orthorhombic FeIr5 [Cmmm, No. 65], neutral Fe monovacancy, in the iron-rich limit | r2SCAN | E_f 2.6 eV
(011) α′-europium orthosilicate surface | r2SCAN | specific surface energy 0.9 J/m²